DFT results

Task: estimate the r2SCAN result for Cl occupying an interfacial Si site in the coincidence-matched Si-terminated CoSi₂(111)/β-Si₃N₄(0001) heterostructure (one solute atom per 0.49 nm², matched at 4:1 surface cells, rotated by 0°, Si3N4 strained by -1.2% and -1.2%) (remark: not checked against measurements; an idealized interface, with no sites tried inside the Si3N4; the fracture surfaces are metastable).
Answer: free-surface segregation energy from a substitutional site in bulk CoSi2 (negative if bound) (solute on the CoSi2 fracture surface) -3.41 eV

Q: What does r2SCAN give for Si substituting for Co at the coincidence interface of Si-terminated CoSi2(111) with Ta-terminated WC-type TaN(0001) (one antisite atom per 0.86 nm², matched at 7:12 surface cells, rotated by 10.9°, TaN strained by -2.2% and -2.2%) (remark: not checked against measurements; an idealized interface, with no sites tried inside the TaN; the conductor would break within itself first)?
A: The free-surface segregation energy from a substitutional site in bulk CoSi2 (negative if bound) (antisite atom on the CoSi2 fracture surface) is -1.42 eV.

Task: estimate the r2SCAN result for Sb (Si site) at the Si-term. CoSi₂(111)/Si-term. 3C-SiC(111) coincidence interface (one solute atom per 1.10 nm², matched at 9:13 surface cells, rotated by 13.9°, SiC strained by 1.5% and 1.5%) (remark: not checked against measurements; an idealized interface, with no sites tried inside the SiC).
Answer: free-surface segregation energy from a substitutional site in bulk CoSi2 (negative if bound) (solute on the CoSi2 fracture surface) -2.43 eV

Task: estimate the r2SCAN result for P substituting for Co at the coincidence interface of Si-terminated CoSi2(111) with Ru(0001) (one solute atom per 0.86 nm², matched at 7:13 surface cells, rotated by 5.2°, Ru strained by 2% and 2%) (remark: not checked against measurements; an idealized interface, with no sites tried inside the Ru; the conductor would break within itself first).
Answer: free-surface segregation energy from a substitutional site in bulk CoSi2 (negative if bound) (solute on the Ru fracture surface) -1.87 eV